Computed values

| formula | space group | case | theory | result | measured |
|---|---|---|---|---|---|
| AsPtTb | No. 216 | - | hybrid DFT (HSE06) | near-Fermi-level density of states (DOS, window half-width ≈ 0.2 eV) 0.009 states/eV per atom; largest local magnetic moment (spin contribution) 5.934 μB | - |
| manganese diboride (MnB2) | No. 166 | - | DFT (LDA) | near-Fermi-level density of states (DOS, window half-width ≈ 0.2 eV) 0.601 states/eV per atom | - |
| Ba2CuO6U | No. 225 | - | optB88-vdW+U | near-Fermi-level density of states (DOS, window half-width ≈ 0.2 eV) 0.798 states/eV per atom | - |
| Mo5TaW3 | No. 44 | - | LAK | near-Fermi-level density of states (DOS, window half-width ≈ 0.2 eV) 0.402 states/eV per atom | - |
| NTa3Zn | No. 63 | - | HISS | near-Fermi-level density of states (DOS, window half-width ≈ 0.2 eV) 0.248 states/eV per atom | - |
| Hg2CuTi-type FeGaTi2 | - | +2.4% strain along the [111] axis, no transverse cell relaxation | SCAN | near-Fermi-level density of states (DOS, window half-width ≈ 0.2 eV) 1.633 states/eV per atom; average electron speed at the Fermi level 1.475 10⁵ m/s | - |
| NbS4Se2Sn2 | No. 12 | ε_biax = -1.5% in the (001) plane | DFT (LDA) | near-Fermi-level density of states (DOS, window half-width ≈ 0.2 eV) 0.262 states/eV per atom | - |
| Ga3NbTi4 | No. 139 | - | N12-SX | near-Fermi-level density of states (DOS, window half-width ≈ 0.2 eV) 0.304 states/eV per atom | - |
| BaMoS3 | No. 221 | - | rMS-RPBEl | near-Fermi-level density of states (DOS, window half-width ≈ 0.2 eV) 0.525 states/eV per atom | - |
| ReS2Se4Ta2 | No. 156 | - | rev-vdW-DF2 | near-Fermi-level density of states (DOS, window half-width ≈ 0.2 eV) 0.740 states/eV per atom | - |
| tantalum monocarbide (TaC) | No. 194 | optimized from the NiAs prototype | DFT (r2SCAN) | near-Fermi-level density of states (DOS, window half-width ≈ 0.2 eV) 0.354 states/eV per atom; average electron speed at the Fermi level 5.241 10⁵ m/s; arithmetic mean of the Voigt and Reuss shear moduli 187.8 GPa; polycrystalline Young's modulus (Hill) 468.5 GPa; ΔE relative to the B1 phase 336.2 meV/atom; νH 0.248 | TaC (Fm-3m): shear modulus = 221 GPa, Young's modulus = 560 GPa, Poisson's ratio = 0.24 (298 K) |
| C2PtU2 | No. 139 | - | HISS | near-Fermi-level density of states (DOS, window half-width ≈ 0.2 eV) 0.168 states/eV per atom; spin polarization P close to the Fermi level 41.61 %; largest local magnetic moment (spin contribution) 1.661 μB | - |